Calculated properties

formula; symmetry; case; method; remark; result
YPd2Sb; -; (11-20) film, about 11 Å thick (on the ordered crystal's own axes), with Au for the outermost Pd; GGA-PBEsol; -; work function 4.44 eV
tetragonal FePtNi₂; I4̄m2; -; GGA-PBEsol; -; magnetic moment 1.10 μB/atom
tetragonal InAl₅ (110); P4/mmm; 8.3 Å film; HSE03; -; theoretical band gap 0.00 eV
PdGeS2Te; C2/m; -; rev-vdW-DF2; -; hole mass (harmonic mean over directions) 0.634 m_e
CaSiO₃-walstromite; -; H_{O} center (site 1 of 9), 1 in 36; r²SCAN; doubtful; "net spin moment of the cell 0.273 μB; largest spin moment on one atom 0.034 μB"
tetragonal Ba₂TiMoO₆; I4/mmm; Cl_{O} center, 1 in 18; HSE; doubtful: the cells may differ in a second way, such as a distortion that only some of them made, so their differences needn't come from the stated change; density of states within about 0.4 eV of the Fermi level 0.162 states/eV per atom
LaAuAs; P63/mmc; Si substituting for As, 1 in 8; r²SCAN; -; density of states within about 0.4 eV of the Fermi level 0.609 states/eV per atom
NpOI; P4/nmm; -; r2SCAN+D3(BJ); doubtful; "density of states within about 0.4 eV of the Fermi level 0.807 states/eV per atom; spin polarisation near the Fermi level 100 %"
monoclinic ordered Sn₀.₅Ge₀.₅S₀.₅Te₀.₅; Pm; -; HSE; -; theoretical gap between filled and empty levels 0.117 eV
hexagonal CoCuSn₂; P6̄m2; -; PET-OMat-S (machine-learned potential); -; volume 18.2 Å³/atom
tetragonal NbRuCu (110); I4mm; 4.6 Å film; HSE; -; density of states within about 0.2 eV of the Fermi level 0.605 states/eV per atom
monoclinic CsVSe₂ (100); C2/c; 10.5 Å film; GGA-PBEsol; -; work function 3.29 eV
trigonal TiP₂O₆F₂; P3̄m1; two-dimensional crystal, 3 layers; DFT-LDA; -; electron affinity 5.60 eV
Ta2W3Mo2; R-3m; -; r2SCAN+SOC; -; volume 16.3 Å³/atom
trigonal Sr₂Ni₃ (101̄0); P3̄m1; 3.5 Å film; GGA-PBEsol; -; surface energy 1.21 J/m2
tetragonal Zr₂TaGe₂; P4/mbm; -; GGA-PBEsol; -; bulk modulus 159 GPa
tetragonal ordered Mg₀.₄Cd₀.₆S (100); I4̄m2; 8.2 Å film; r²SCAN; -; ionization potential 6.39 eV
trigonal ordered Sc₂Co₃In₀.₅Ga₀.₅; P3̄m1; -; rev-vdW-DF2; doubtful; magnetic moment 0.09 μB/atom
La4CoPd3Ge4N4; I-42m; -; PET-OMat-S (machine-learned potential); -; volume 17.3 Å³/atom
rhombohedral YHfP₂ (112̄0); R3̄m; 3.8 Å film; HSE; doubtful; density of states within about 0.2 eV of the Fermi level 0.380 states/eV per atom
cubic Rb₂MgMnF₆; Fm3̄m; V_{F}⁰ center, 40-atom cell; MS-PBEl; -; "net spin moment of the cell 19 μB; largest spin moment on one atom 4.625 μB"
HfSn₄S₉Se; -; V_{S}⁰ center (site 2 of 9) in a sheet, 30-atom cell; N12-SX; -; electron affinity 4.83 eV
orthorhombic NbTe₅; Cmcm; -; r2SCAN+D3(BJ); -; "lattice constant a 3.806 Å; lattice constant b 14.43 Å; lattice constant c 13.89 Å"
monoclinic SnSbTe₃; P2₁/m; two-dimensional crystal, 1 layer; optPBE-vdW; -; density of states within about 0.2 eV of the Fermi level 0.491 states/eV per atom